Ni2MnPt2CoFe2 [C2/m, no. 12]; r²SCAN (remark: doubtful: it includes the strain energy of another functional's geometry); formation energy -0.22 eV per atom
Ca2PI (11-20) surface [R-3m, no. 166], film 4.3 angstroms in thickness; LDA; computed band gap 1.49 eV
Mg3HgS2Te2 (11-20) surface [P3m1, no. 156], film 8.6 angstroms in thickness; WC (remark: doubtful: it includes the strain energy of another functional's geometry); surface energy 0.31 J/m²
AlGaSb2 (010) surface [Cm, no. 8], film 8.8 angstroms in thickness; GGA-PBE; ionization energy 4.70 eV